Computed values

Pb4S2SeTe (space group P-1), neutral Te vacancy, 32-atom host supercell
functional: PBE
theoretical widest gap near the Fermi level: 0.282 eV
theoretical gap between filled and empty levels: 0.282 eV

FeNi (space group R-3m), neutral O interstitial, 32-atom cell
functional: PBEsol
remark: doubtful
net spin moment of the cell: 48.36 μB
largest spin moment on one atom: 2.496 μB

BiSb3Se6, 2D slab
functional: PBEsol
electron affinity: 4.95 eV

LiNaAsPN4 (space group I-4)
functional: r2SCAN
theoretical widest gap near the Fermi level: 4.572 eV
theoretical gap between filled and empty levels: 4.572 eV